DFT results

Q: What does ωB97M(2)//PBE0-D3(BJ) give for the gas-phase reaction [NbH5]2 → 2 NbH5 (remark: not checked against measurements)?
A: The enthalpy of dissociation at 298 K is 300.1 kJ/mol.

Task: estimate the ωB97M(2)//PBE0-D3(BJ) result for the gas-phase reaction [Ge(OH)2]2 → 2 Ge(OH)2 (remark: not checked against measurements).
Answer: enthalpy of dissociation at 298 K 89.1 kJ/mol

Task: estimate the PBE0-D3(BJ) result for the gas-phase reaction [BMe2F]2 → 2 BMe2F (remark: not checked against measurements; the dimer is a loose pair).
Answer: enthalpy of dissociation at 298 K 9.5 kJ/mol and entropy change of the reaction at 298 K and 1 bar 127 J/(mol K)

Task: estimate the ωB97M-V//PBE0-D3(BJ) in PySCF result for the gas-phase reaction [ZnMeCl]2 → 2 ZnMeCl (remark: not checked against measurements).
Answer: enthalpy of dissociation at 298 K 75.6 kJ/mol

Task: estimate the ωB97M-V//PBE0-D3(BJ) result for the gas-phase reaction [B(SMe)3]2 → 2 B(SMe)3 (remark: not checked against measurements; the dimer is a loose pair).
Answer: enthalpy of dissociation at 298 K 36.3 kJ/mol, Gibbs energy change on reaction at 298 K and 1 bar -17 kJ/mol, Gibbs energy change on reaction at 500 K and 1 bar -57 kJ/mol and Gibbs energy change on reaction at 700 K and 1 bar -96 kJ/mol

Q: What does r²SCAN-D4//PBE0-D3(BJ) give for the gas-phase reaction [Cu(OtBu)]2 → 2 Cu(OtBu) (remark: not checked against measurements)?
A: The enthalpy of dissociation at 298 K is 249.2 kJ/mol.

Q: What does PBE0-D3(BJ) give for the gas-phase reaction [MgPh2]2 → 2 MgPh2 (remark: not checked against measurements)?
A: The enthalpy of dissociation at 298 K is 149.9 kJ/mol and the entropy change of the reaction at 298 K and 1 bar is 188 J/(mol K).

Q: What does r²SCAN-D4//PBE0-D3(BJ) give for the gas-phase reaction [BiI3]2 → 2 BiI3 (remark: not checked against measurements)?
A: The enthalpy of dissociation at 298 K is 41.6 kJ/mol.

Q: What does ωB97M(2)//PBE0-D3(BJ) give for the gas-phase reaction Cu4Cl4 → 4 CuCl (remark: not checked against measurements)?
A: The ΔH_diss(298 K) is 822.2 kJ/mol.

Task: estimate the ωB97M-V//PBE0-D3(BJ) result for the gas-phase reaction [Bi(OH)3]2 → 2 Bi(OH)3 (remark: not checked against measurements).
Answer: enthalpy of dissociation at 298 K 88.9 kJ/mol, Gibbs energy change on reaction at 298 K and 1 bar 33 kJ/mol, Gibbs energy change on reaction at 500 K and 1 bar -7 kJ/mol and Gibbs energy change on reaction at 700 K and 1 bar -47 kJ/mol

Q: What does ωB97M-V//PBE0-D3(BJ) give for the gas-phase reaction [In(OEt)3]2 → 2 In(OEt)3 (remark: not checked against measurements)?
A: The enthalpy of dissociation at 298 K is 237.1 kJ/mol, the Gibbs energy change on reaction at 298 K and 1 bar is 171 kJ/mol, the Gibbs energy change on reaction at 500 K and 1 bar is 125 kJ/mol and the Gibbs energy change on reaction at 700 K and 1 bar is 79 kJ/mol.

Q: What does ωB97M(2)//PBE0-D3(BJ) give for the gas-phase reaction [ZnClI]2 → 2 ZnClI (remark: not checked against measurements)?
A: The enthalpy of dissociation at 298 K is 89.4 kJ/mol.

Task: estimate the CCSD(T)//PBE0-D3(BJ) result for the gas-phase reaction [GaCl2(OtBu)]2 → 2 GaCl2(OtBu) (remark: not checked against measurements).
Answer: enthalpy of dissociation at 298 K 251.2 kJ/mol

Task: estimate the PBE0-D3(BJ) result for the gas-phase reaction [Ga(tBu)3]2 → 2 Ga(tBu)3 (remark: the dimer is a loose pair).
Answer: enthalpy of dissociation at 298 K 37.1 kJ/mol and entropy change of the reaction at 298 K and 1 bar 190 J/(mol K)

Q: What does PBE0-D3(BJ) give for the gas-phase reaction [Lu(NH2)3]2 → 2 Lu(NH2)3 (remark: not checked against measurements)?
A: The enthalpy of dissociation at 298 K is 272.0 kJ/mol and the entropy change of the reaction at 298 K and 1 bar is 210 J/(mol K).

Task: estimate the ωB97M-V//PBE0-D3(BJ) result for the gas-phase reaction [ZnMe2]2 → 2 ZnMe2 (remark: not checked against measurements; the dimer is a loose pair).
Answer: enthalpy of dissociation at 298 K 8.0 kJ/mol, Gibbs energy change on reaction at 298 K and 1 bar -27 kJ/mol, Gibbs energy change on reaction at 500 K and 1 bar -56 kJ/mol and Gibbs energy change on reaction at 700 K and 1 bar -86 kJ/mol

Task: estimate the PBE0-D3(BJ) result for the gas-phase reaction [Cd(OH)2]2 → 2 Cd(OH)2 (remark: not checked against measurements; a structure keeps a stray imaginary mode).
Answer: enthalpy of dissociation at 298 K 130.4 kJ/mol and entropy change of the reaction at 298 K and 1 bar 151 J/(mol K)

Task: estimate the PBE0-D3(BJ) result for the gas-phase reaction [HfH4]2 → 2 HfH4 (remark: not checked against measurements).
Answer: enthalpy of dissociation at 298 K 171.5 kJ/mol and entropy change of the reaction at 298 K and 1 bar 127 J/(mol K)

Q: What does PBE0-D3(BJ) give for the gas-phase reaction [BMe2(OtBu)]2 → 2 BMe2(OtBu) (remark: not checked against measurements)?
A: The enthalpy of dissociation at 298 K is 19.9 kJ/mol and the entropy change of the reaction at 298 K and 1 bar is 261 J/(mol K).

Task: estimate the r²SCAN-D4//PBE0-D3(BJ) result for the gas-phase reaction [Pb(OtBu)2]2 → 2 Pb(OtBu)2 (remark: not checked against measurements).
Answer: enthalpy of dissociation at 298 K 174.6 kJ/mol

Task: estimate the optB88-vdW//PBE0-D3(BJ) result for the gas-phase reaction Hf2Cl8 → 2 HfCl4 (remark: not checked against measurements).
Answer: ΔH_diss(298 K) 26.6 kJ/mol

Q: What does r²SCAN-D4//PBE0-D3(BJ) give for the gas-phase reaction [Cu(OiPr)]2 → 2 Cu(OiPr) (remark: not checked against measurements)?
A: The enthalpy of dissociation at 298 K is 243.5 kJ/mol.

Task: estimate the PBE0-D3(BJ) result for the gas-phase reaction [GaH2(OtBu)]2 → 2 GaH2(OtBu) (remark: not checked against measurements).
Answer: enthalpy of dissociation at 298 K 194.0 kJ/mol and entropy change of the reaction at 298 K and 1 bar 210 J/(mol K)

Q: What does r²SCAN-D4//PBE0-D3(BJ) give for the gas-phase reaction [PbCl2]2 → 2 PbCl2 (remark: not checked against measurements)?
A: The enthalpy of dissociation at 298 K is 127.9 kJ/mol.

Task: estimate the ωB97M-V//PBE0-D3(BJ) result for the gas-phase reaction [Ga(NEt2)]2 → 2 Ga(NEt2) (remark: not checked against measurements).
Answer: enthalpy of dissociation at 298 K 77.9 kJ/mol, Gibbs energy change on reaction at 298 K and 1 bar 25 kJ/mol, Gibbs energy change on reaction at 500 K and 1 bar -14 kJ/mol and Gibbs energy change on reaction at 700 K and 1 bar -52 kJ/mol

Task: estimate the r²SCAN-D4//PBE0-D3(BJ) result for the gas-phase reaction [BeH2]2 → 2 BeH2 (remark: not checked against measurements).
Answer: enthalpy of dissociation at 298 K 144.5 kJ/mol

Task: estimate the PBE0-D3(BJ) result for the gas-phase reaction [BeI2]2 → 2 BeI2 (remark: not checked against measurements).
Answer: enthalpy of dissociation at 298 K 106.9 kJ/mol and entropy change of the reaction at 298 K and 1 bar 149 J/(mol K)

Task: estimate the ωB97M(2)//PBE0-D3(BJ) result for the gas-phase reaction [Ca(OEt)2]2 → 2 Ca(OEt)2 (remark: not checked against measurements).
Answer: enthalpy of dissociation at 298 K 243.3 kJ/mol

Q: What does CCSD(T)//PBE0-D3(BJ) give for the gas-phase reaction [ZnMe(NMe2)]2 → 2 ZnMe(NMe2) (remark: not checked against measurements)?
A: The enthalpy of dissociation at 298 K is 143.5 kJ/mol.

Q: What does CCSD(T)//PBE0-D3(BJ) give for the gas-phase reaction [ZnBr2]2 → 2 ZnBr2 (remark: not checked against measurements)?
A: The enthalpy of dissociation at 298 K is 84.2 kJ/mol.

Q: What does r²SCAN-D4//PBE0-D3(BJ) give for the gas-phase reaction [NbI5]2 → 2 NbI5 (remark: not checked against measurements)?
A: The enthalpy of dissociation at 298 K is 39.6 kJ/mol.

Q: What does PBE0-D3(BJ) give for the gas-phase reaction [Zr(OEt)4]2 → 2 Zr(OEt)4 (remark: not checked against measurements)?
A: The enthalpy of dissociation at 298 K is 143.6 kJ/mol and the entropy change of the reaction at 298 K and 1 bar is 248 J/(mol K).